Computed values

compound  case  method  remark  result
Si–O bond rupture in Si(OH)₃-OH on reaction with HF in aqueous medium  2 extra explicit H2O, [etchant] = 1 M, associative alternative to the lowest pathway found  PBE0-D3(BJ)/SMD//B3LYP-D4  this method missed its lab check  largest free energy barrier at 25 °C measured from the reactants or any preceding minimum 71.8 kJ mol⁻¹
bond-breaking attack of water aided by F⁻ on the Si–Si bond of the Si model cluster Si(SiH₃)(OH)₂-SiH₃ in aqueous solution  3 additional explicit water molecules, 1 M etchant, associative mechanism  ωB97M-V/SMD//B3LYP-D4  this method missed its lab check  largest free energy barrier at 25 °C measured from the reactants or any preceding minimum 70.6 kJ mol⁻¹; lg(k/s⁻¹) per bond from Eyring theory at 25 °C and c(etchant) = 1 mol/L 0.4; log10 of the dilute-limit bimolecular TST rate constant per bond in M⁻¹ s⁻¹ at 25 °C 0.4
Si–Si bond cleavage in the SiGe cluster model SiH(GeH₃)(SiH₃)-SiH₃ by F⁻ in aqueous solution  3 additional explicit water molecules, 1 M etchant, associative mechanism  PBE0-D3(BJ)/SMD//B3LYP-D4  this method missed its lab check  largest free energy barrier at 25 °C measured from the reactants or any preceding minimum 121.4 kJ mol⁻¹; lg(k/s⁻¹) per bond from Eyring theory at 25 °C and c(etchant) = 1 mol/L -8.5
the aqueous cleavage of the Si-O bond of Si(OH)3-OSi(OH)3 (a cluster model of SiO2) by water  4 further explicit waters, in pure water, an alternative to the lowest path found, associative path  PBE0-D3(BJ)/SMD//B3LYP-D4  this method missed its lab check  largest free energy barrier at 25 °C measured from the reactants or any preceding minimum 78.9 kJ mol⁻¹
aqueous cleavage of the Si-N bond of Si(NHSiH3)3-NH2 (a cluster model of silicon nitride) by H2O2 (keeping its O-O bond)  3 additional explicit water molecules, 1 M etchant, associative mechanism  ωB97M-V/C-PCM//B3LYP-D4  this method missed its lab check; ωB97M-V's Si-N barriers are far below those from measured etch rates  largest free energy barrier at 25 °C measured from the reactants or any preceding minimum 60.1 kJ mol⁻¹; lg(k/s⁻¹) per bond from Eyring theory at 25 °C and c(etchant) = 1 mol/L 2.3
aqueous cleavage of the Si-O bond of SiF3-OSi(CH3)3 (a cluster model of a silylated oxide or low-k film) by water (helped by H3PO4)  3 additional explicit water molecules, 1 M etchant, associative mechanism  PBE0-D3(BJ)/SMD//B3LYP-D4  this method missed its lab check  largest free energy barrier at 25 °C measured from the reactants or any preceding minimum 58.9 kJ mol⁻¹; lg(k/s⁻¹) per bond from Eyring theory at 25 °C and c(etchant) = 1 mol/L 2.5
Si–O bond-breaking reaction of the SiO₂ model cluster Si(OSiH₃)(OH)₂-OSiH₃ with HF and HCl in water  1 M pre-complexed etchant, +3 explicit H2O, associative route  LC-ωPBE-D3(BJ)/SMD//B3LYP-D4  this method missed its lab check  largest free energy barrier at 25 °C measured from the reactants or any preceding minimum 64.2 kJ mol⁻¹; log₁₀(k_TST/s⁻¹) per bond (25 °C, [preassociated etchant] = 1 M) 1.5
the aqueous cleavage of the Si-Si bond of SiH(OH)-SiH2 in the ring SiH(OH)(SiH2)4 (a cluster model of amorphous silicon) by F⁻  3 further explicit waters, etchant at 1 mol/L, associative path  ωB97M-V/SMD//B3LYP-D4  this method missed its lab check  largest free energy barrier at 25 °C measured from the reactants or any preceding minimum 36.4 kJ mol⁻¹; lg(k/s⁻¹) per bond from Eyring theory at 25 °C and c(etchant) = 1 mol/L 6.4; log10 of the dilute-limit bimolecular TST rate constant per bond in M⁻¹ s⁻¹ at 25 °C 6.4
OH⁻-induced splitting of Si(OH)₃-OSiF₃ (SiO₂ model cluster) at its Si–O bond under aqueous conditions  3 extra explicit H2O, [etchant] = 1 M, associative alternative to the lowest pathway found  r²SCAN-D4/SMD//B3LYP-D4  this method missed its lab check  largest free energy barrier at 25 °C measured from the reactants or any preceding minimum 60.7 kJ mol⁻¹
In–O bond rupture by aqueous HCl attack on indium silicate modeled as the [In(OH)₃–OSi(OH)₃]⁻ cluster  3 more waters included explicitly, 1 mol dm⁻³ etchant with its components already associated, metal first takes up the new ligand  PBE0-D3(BJ)/SMD//B3LYP-D4  this method missed its lab check; the metal has fewer neighbors than in many solids, so may react far more easily than its film; the metal may hold too few waters; ωB97M-V's barriers on metals are below measured ones; forms with a further bridge, which can be much lower, were left out  largest free energy barrier at 25 °C measured from the reactants or any preceding minimum 27.3 kJ mol⁻¹; log₁₀(k_TST/s⁻¹) per bond (25 °C, [preassociated etchant] = 1 M) 8.0
hydrolytic cleavage of the gallium–phosphorus bond of the GaP model compound GaCl₂(H₂O)-PH₂ by H2O in an aqueous medium  neat H₂O, hydrolytic route, 3 added explicit H₂O  PBE0-D3(BJ)/SMD//B3LYP-D4  this method missed its lab check; the metal has fewer neighbors than in many solids, so may react far more easily than its film; the metal may hold too few waters; ωB97M-V's barriers on metals are below measured ones  largest free energy barrier at 25 °C measured from the reactants or any preceding minimum 50.9 kJ mol⁻¹; log10(k_Eyring/s⁻¹) per bond at 25 °C in pure water 3.9
aqueous cleavage of the Si-H bond of Si(SiH3)(NH2)(OH)-H (a cluster model of silicon with nitrogen) by HF  3 additional explicit water molecules, 1 M etchant, associative mechanism  DLPNO-CCSD(T)/CBS//B3LYP-D4 plus ωB97M-V/SMD solvation  this method missed its lab check; probably overstates the barrier, as another protonated group would leave first  Gibbs free energy barrier at 25 °C (largest rise from the reactants or any preceding minimum, including off-path minima) 109.7 kJ mol⁻¹; lg(k/s⁻¹) per bond from Eyring theory at 25 °C and c(etchant) = 1 mol/L -6.4
F⁻ attack on a B(OH)₂-NHSiH₃ cluster representing SiBN with B–N bond rupture in aqueous medium  3 extra explicit H2O, [etchant] = 1 M, associative alternative to the lowest pathway found  r²SCAN-D4/SMD//B3LYP-D4  this method missed its lab check  largest free energy barrier at 25 °C measured from the reactants or any preceding minimum 66.9 kJ mol⁻¹
the aqueous cleavage of the Si-N bond of Si(NH2)3-NHSiH3 (a cluster model of silicon nitride) by HCl  3 further explicit waters, etchant at 1 mol/L, its parts already together, associative path  ωB97M-V/C-PCM//B3LYP-D4  this method missed its lab check; probably overstates the barrier, as another protonated group would leave first; ωB97M-V's Si-N barriers are far below those from measured etch rates  Gibbs free energy barrier at 25 °C (largest rise from the reactants or any preceding minimum, including off-path minima) 148.8 kJ mol⁻¹; log₁₀(k_TST/s⁻¹) per bond (25 °C, [preassociated etchant] = 1 M) -13.3
aqueous cleavage of the Si-Si bond of SiH-Si across the dimer of a nine-atom cage cut from Si(100) and capped with H (a cluster model of silicon) by F⁻  3 additional explicit water molecules, 1 M etchant, associative mechanism  r²SCAN-D4/SMD//B3LYP-D4  this method missed its lab check  largest free energy barrier at 25 °C measured from the reactants or any preceding minimum 79.6 kJ mol⁻¹; lg(k/s⁻¹) per bond from Eyring theory at 25 °C and c(etchant) = 1 mol/L -1.2
aqueous-phase scission of the silicon–oxygen bond in Si(OSiH₃)F₂-OSiH₃ (a molecular model for SiO₂) by HCl  3 further explicit waters, etchant at 1 mol/L, its parts already together, a second alternative to the lowest path found, associative path  PBE0-D3(BJ)/SMD//B3LYP-D4  this method missed its lab check  largest free energy barrier at 25 °C measured from the reactants or any preceding minimum 105.4 kJ mol⁻¹
Si–C bond cleavage by aqueous F⁻ in the low-k organosilicate cluster model Si(OH)₂F-CH₃  3 additional explicit water molecules, 1 M etchant, associative mechanism  ωB97M-V/SMD//B3LYP-D4  this method missed its lab check  largest free energy barrier at 25 °C measured from the reactants or any preceding minimum 172.5 kJ mol⁻¹; lg(k/s⁻¹) per bond from Eyring theory at 25 °C and c(etchant) = 1 mol/L -17.4; log10 of the dilute-limit bimolecular TST rate constant per bond in M⁻¹ s⁻¹ at 25 °C -17.4
Si–Cl bond rupture in liquid water by H2O attack on SiH₂(SiH₃)–Cl (a model cluster for halogen-etched Si)  associative pathway in pure water, 3 extra explicit H2O  r²SCAN-D4/SMD//B3LYP-D4  this method missed its lab check; rough, as its top isn't a saddle  largest free energy barrier at 25 °C measured from the reactants or any preceding minimum 23.3 kJ mol⁻¹; log10(k_Eyring/s⁻¹) per bond at 25 °C in pure water 8.7
the aqueous cleavage of the Si-O bond of Si(OH)-O at a corner of the prism Si6O9, on the edge between its two triangles, whose other corners bear H (a cluster model of SiO2) by HF2⁻  3 further explicit waters, etchant at 1 mol/L, associative path  r²SCAN-D4/SMD//B3LYP-D4  this method missed its lab check  largest free energy barrier at 25 °C measured from the reactants or any preceding minimum 44.0 kJ mol⁻¹; lg(k/s⁻¹) per bond from Eyring theory at 25 °C and c(etchant) = 1 mol/L 5.1
the aqueous cleavage of the Si-Si bond of Si(SiH3)F2-SiH3 (a cluster model of silicon) by acid hydrolysis with H3O⁺  3 further explicit waters, etchant at 1 mol/L, an alternative to the lowest path found, associative path  DLPNO-CCSD(T)/CBS//B3LYP-D4 plus ωB97M-V/SMD solvation  this method missed its lab check; probably too high, as the hydronium must stay beside the bond  largest free energy barrier at 25 °C measured from the reactants or any preceding minimum 169.1 kJ mol⁻¹
reaction of H₃O⁺(aq) with the low-k SiOCH model cluster SiF₃-CH₃ that hydrolyzes the Si–C bond  3 additional explicit water molecules, 1 M etchant, associative mechanism  DLPNO-CCSD(T)/CBS//B3LYP-D4 plus ωB97M-V/SMD solvation  this method missed its lab check; probably too high, as the hydronium must stay beside the bond  largest free energy barrier at 25 °C measured from the reactants or any preceding minimum 198.6 kJ mol⁻¹; lg(k/s⁻¹) per bond from Eyring theory at 25 °C and c(etchant) = 1 mol/L -22.0
the aqueous cleavage of the Si-Si bond of Si(SiH3)(OH)2-SiH3 (a cluster model of silicon) by water (helped by NH3)  3 further explicit waters, etchant at 1 mol/L, associative path  r²SCAN-D4/SMD//B3LYP-D4  this method missed its lab check  largest free energy barrier at 25 °C measured from the reactants or any preceding minimum 43.6 kJ mol⁻¹; lg(k/s⁻¹) per bond from Eyring theory at 25 °C and c(etchant) = 1 mol/L 5.2
Si–O bond scission by the F⁻ ion in water for the SiH₃–OSiH₃ cluster model of hydrogen silsesquioxane (HSQ)  3 additional explicit water molecules, 1 M etchant, associative mechanism  r²SCAN-D4/SMD//B3LYP-D4  this method missed its lab check; rough, as its top isn't a saddle  largest free energy barrier at 25 °C measured from the reactants or any preceding minimum 61.4 kJ mol⁻¹; lg(k/s⁻¹) per bond from Eyring theory at 25 °C and c(etchant) = 1 mol/L 2.0
the aqueous cleavage of the Ge-N bond of Ge(OH)3-NHGeH3 (a cluster model of germanium oxynitride) by H3PO4  3 further explicit waters, etchant at 1 mol/L, associative path  ωB97M-V/C-PCM//B3LYP-D4  this method missed its lab check  largest free energy barrier at 25 °C measured from the reactants or any preceding minimum 41.9 kJ mol⁻¹; lg(k/s⁻¹) per bond from Eyring theory at 25 °C and c(etchant) = 1 mol/L 5.4